When an O atom (bonded to 1 Ga and 2 Zn; 3.90 Å from the defect) at interstitial H (charge +1; as a hydroxyl; nearest metals Ga at 2.4 Å, Ga at 2.5 Å, Ga at 2.5 Å, Zn at 3.0 Å and Ga at 3.1 Å) in amorphous GaZnO_x (Ga/Zn = 5/1) is calculated with r²SCAN (remark: not checked against measurements; a learned potential made the glass; without the cell's charged background, about 0.2 eV higher per unit of positive charge; with the core hole its sign may differ), the initial-state O 1s binding-energy shift (relative to its element's mean in the defect-free film) is -0.21 eV and the initial-state O 1s binding-energy shift (relative to the same atom without the defect) is 0.03 eV.

We ran r²SCAN on an O atom (bonded to 2 In and 1 Ga; to 3 In and 1 Ga without the defect; 2.49 Å from the defect) at an O vacancy with one H 2.8 Å away (charge -1; as H on metal; the missing O was bonded to 1 In, 1 Ga and 2 Zn; the metals nearest to the vacant site are Ga at 1.5 Å, In at 1.8 Å, Zn at 2.7 Å, Zn at 2.9 Å and Zn at 3.0 Å) in amorphous In-Ga-Zn-O (In:Ga:Zn = 3:1:2) (remark: not checked against measurements; a learned potential made the glass; it may ionize in a larger cell; metals trap two of the electrons, and in HSE06 such forms are almost never as stable as charge +1; without the cell's charged background, about 0.2 eV higher per unit of positive charge; with the core hole its sign may differ) and found that its initial-state O 1s binding-energy shift (relative to its element's mean in the defect-free film) is 0.02 eV and its initial-state O 1s binding-energy shift (relative to the same atom without the defect) is -0.18 eV.